Simulation summary

At the r²SCAN+rVV10 level, isolated Mo_ad on Ru(0001) (biaxial tension, ε = 3%) shows a distance to the closest Ru atom at the transition state for the easiest surface hop of 2.24 Å, a vertical distance above the clean surface's outermost atom at the saddle of the minimum-barrier hop of 1.57 Å, an atoms-in-molecules (AIM) charge at the saddle point of the minimum-barrier hop of 0.48 e and an unsigned Hirshfeld spin moment of the adatom in the transition state for the easiest hop of 0.00 μB.